First-principles data

mBEEF run on intermetallic SrPd2In (R-3m) (remark: doubtful: it includes the strain energy of another functional's geometry) finished: E_f = -0.7 eV/atom